## AsGa₃PSb (space group P3m1, No. 156)
HSE06 results
computed smallest direct gap: 0.321 eV

## AlHf₅Rh₄ (space group P4/mmm, No. 123), external pressure of 6 GPa
r2SCAN results
change in volume: -3.357 %

## AlHf₅Hg₄ (space group P4/mmm, No. 123)
r2SCAN results
volume: 20 Å³/atom

## C₄CrHfZr₂ (space group P1, No. 1), P1 configuration
r2SCAN results
volume: 12 Å³/atom